Simulation summary

Calculations on the etch step (*Si)3Si(CH3) + HCl(g) → (*Si)3SiCl + CH4(g) (HCl replacing CH3) on Si(111), with one CH3 on each top Si atom (1.15 nm² cell) with transition-state theory on r2SCAN+rVV10 (remark: this method missed its lab check on barriers; a lower path may exist) yield a log10 of the rate of crossing the barrier in s⁻¹ (from the gas at 1 Torr, per free site, 25 °C) of -31.4, a log10 of the rate of crossing the barrier in s⁻¹ (from the gas at 1 Torr, per free site, 250 °C) of -16.4, a log10 of the rate of crossing the barrier in s⁻¹ (from the gas at 1 Torr, per free site, 600 °C) of -8.2 and a log10 of the rate constant of crossing the barrier in s⁻¹ (from the adsorbed state, 25 °C) of -24.8.

Calculations on the reaction H(g) + CH3* → CH4(g) (abstraction by a radical) at a surface C atom on otherwise hydrogen-terminated diamond(111) (neighbouring C site occupied by H, cell area 0.88 nm²) with transition-state theory on HSE06-D3(BJ)//r2SCAN+rVV10 (remark: r2SCAN+rVV10 missed its lab check on barriers) yield a log10 of the rate of crossing the barrier in s⁻¹ (from the gas at 1 Torr, per free site, 700 °C) of -0.9, a log10 of the rate of crossing the barrier in s⁻¹ (from the gas at 1 Torr, per free site, 900 °C) of 0.2 and a log10 of the rate of crossing the barrier in s⁻¹ (from the gas at 1 Torr, per free site, 1100 °C) of 1.0.